compound	symmetry	method	result
NbTc2Si	P42/n	GGA-PBEsol	bulk modulus B_0 246 GPa
Pr10H3(SeH)3Se12	P63/m	r²SCAN	density 6.06 g/cm³; decomposition energy (negative if stable) 67 meV per atom